DFT results

* CoTi, film, in (110) orientation,, thickness: approx. 8 Å: PW91 calculated band gap 0.00 eV
* In2Ga2SSe3 (Cm, #8): PBE+D3 formation energy -0.61 eV per atom
* HfZrGe2O8 (I-4m2, #119): MACE-MPA-0 (machine-learned potential) volume 12.0 Å³ per atom
* C2GeSi5 (Cm), (010) surface, 10.6 Å film: DFT-PBE surface energy 0.87 J/m²